crystal; system; functional; remark; adsorption energy relative to that on the clean surface (positive = destabilized) [eV]
COOH adsorbed on Ru(0001) precovered with 1.3 hfac per nm²; 1.59 nm² cell, hfac: hexafluoroacetylacetonate; optB88-vdW//rev-vdW-DF2; "the same calculation in rev-vdW-DF2 missed its lab check on clean surfaces; the clean surface's cell may differ in width"; -0.12